DFT results

- NiGa2ZrN4 (space group Cm): r²SCAN density 6.18 g/cm³, energy above competing phases 108 meV/atom, cohesive energy 5.14 eV/atom, states at Fermi level 0.05 per eV per atom
- TaCuF6 (space group I4/m): derived from the RPA on formation and cohesion (on r2SCAN's orbitals) formation energy per F atom by the RPA -3.66 eV
- CoMn3P3 (space group Cmcm): r2SCAN+rVV10 density 5.74 g/cm³, energy above competing phases 67 meV/atom, cohesive energy 4.28 eV/atom, states at Fermi level 0.54 per eV per atom
- NiLiOF (space group Pmmn): LDA+U twist of the spin spiral, by the generalised Bloch theorem 0 ° per nm
- Pt4CoFeMo2 (space group P4/mmm): r²SCAN volume 14.4 Å³ per atom
- Zr2SiSe6 (space group P-1): r2SCAN+rVV10 calculated band gap 0.97 eV
- NaSbO3 (space group Pm-3m): r²SCAN electronic permittivity by r2SCAN 3.74
- TiWSn2 (space group P-1): r²SCAN density 9.55 g/cm³, energy above competing phases 107 meV/atom, cohesive energy 4.88 eV/atom, states at Fermi level 0.58 per eV per atom